Computed values

With PET-OMat-S (machine-learned potential), we obtain for trigonal NbO6Zr2 in P-3m1, trigonal (+1.2% biaxial strain in the (0001) plane) an elastic strain energy of 2.828 meV atom⁻¹ and an average in-plane stress (tensile positive) of 3.405 GPa.
With DFT (LDA), we obtain for orthorhombic Br3ClCs2Pd in Amm2, orthorhombic a hole effective mass (harmonic mean over directions) of 3.160 m₀.